Simulation summary

When 1T-titanium diselenide ((0001) biaxial strain, ε = -1.6%) is calculated with PBE+D3(BJ), the out-of-plane strain normal to (0001) is 0.919 %.